First-principles data

Within rev-vdW-DF2//r2SCAN+rVV10, the reaction O-H* + O-SiHMe2* → (O)2SiMe2* + H2 (later ligand exchange; following O-H* + SiH2Me2 → O-SiHMe2* + H2; the grafted Si is bonded to one O of the surface) on OH-terminated amorphous SiO2 (4.1 OH/nm²) (1.45 nm² supercell) (remark: r2SCAN+rVV10 missed its lab check on barriers; one patch of a glass that a learned potential made) is found to have an activation energy barrier (Ea) of 1.55 eV and a reverse barrier height with respect to the products in their adsorbed state of 2.17 eV.

Within RPBE//r2SCAN+rVV10, the etch step (*N)Si(OH)3 + H2O(g) → *NH + Si(OH)4(g) (H2O breaking the last Si-N back bond; once the site has reacted with 2 H2O) on β-phase Si3N4 (0001) surface functionalized with OH at 6.0 groups/nm² and NH at 6.0 groups/nm² (cell area 1.50 nm²) (remark: r2SCAN+rVV10 missed its lab check on barriers; the reference surface relaxed to a lower form; the surface is metastable, as it has a lower form) is found to have an activation barrier relative to the adsorbed reactants of 1.89 eV, a transition-state energy minus the sum of the isolated reactant energies of 1.70 eV and an energy barrier for the back reaction from the adsorbed product complex of 2.51 eV.

The etch step (*Ge)3GeBr + H2O(g) → (*Ge)2GeBr(OH) + *GeH (H2O breaking the Ge-Ge back bond) on Ge(111) with a full layer of Br, one on each top Ge atom (1.25 nm² supercell) was studied in HSE06-D3(BJ)//r2SCAN+rVV10 (remark: r2SCAN+rVV10 missed its lab check on barriers), where its activation barrier relative to the adsorbed state equals 2.86 eV, its relative energy of the transition state, with the separated reactants as zero equals 2.71 eV, its Eb,rev equals 1.21 eV and its maximum energy climb along the reaction path, from any state to a later one equals 2.86 eV.

The etch step (*Si)3SiBr + HCl(g) → (*Si)2SiBrCl + *SiH (HCl breaking the Si-Si back bond) on (111)-oriented silicon in which every top surface atom carries one Br atom (cell area 1.15 nm²) was studied in RPBE//r2SCAN+rVV10 (remark: r2SCAN+rVV10 missed its lab check on barriers), where its activation barrier relative to the adsorbed reactants equals 4.23 eV, its transition-state energy minus the sum of the isolated reactant energies equals 4.27 eV, its Ea (reverse) equals 1.45 eV and its ΔE‡_overall (maximum of Ej − Ei with state j after state i) equals 4.27 eV.

The etch step *Al + *OH + HI(g) → *Al-I + H2O(g) (HI turning OH into H2O) on hydroxylated (1-102) surface of α-Al2O3, with terminal and bridging OH at 4.1 and 4.1 nm⁻² respectively (cell area 1.22 nm²) was studied in r2SCAN+rVV10 (remark: not checked against measurements; no saddle was found), where its energy barrier measured from the path's initial state equals 0.00 eV.

Within ωB97M-V//r2SCAN+rVV10, the ligand transfer F* + BCl3 → Cl* + BFCl2, which hands Cl to a top Hf atom (originally bonded to 6 F; already with 1 Cl in place of as many F) on HfF4 surface with (100) orientation (1.52 nm² supercell) (remark: r2SCAN+rVV10 missed its lab check on barriers; no saddle was found) is found to have an activation barrier relative to the adsorbed state of 0.51 eV.

The reaction CH3* → CH2* + H* (decomposition of an adsorbed fragment; the group's H moves to a surface As atom that is bonded to its site, and its C atom bonds to a surface In atom that is two bonds from its site) at two bonded surface atoms (In-CH3 and As-H) on otherwise bare InAs(110) (1.57 nm² supercell) was studied in rev-vdW-DF2//r2SCAN+rVV10 (remark: r2SCAN+rVV10 missed its lab check on barriers), where its activation energy barrier (Ea) equals 3.14 eV and its energy barrier of the reverse step equals 1.37 eV.

The reaction Ga(CH3)3(g) + H* → Ga(CH3)2* + CH4(g) (exchange with a surface group; the two bonds swap partners) at a surface Ge atom next to Si on H-terminated Si(001)-(2×1) (cell area 2.36 nm²) was studied in RPBE//r2SCAN+rVV10 (remark: not checked against measurements), where its energy barrier relative to the adsorbed reactants equals 0.98 eV, its energy of the activated complex with the isolated reactants taken as zero equals 1.25 eV, its back-reaction barrier from the surface-bound products equals 1.85 eV and its overall ΔE‡ including the desorption step (greatest rise from any state to any that follows it) equals 1.25 eV.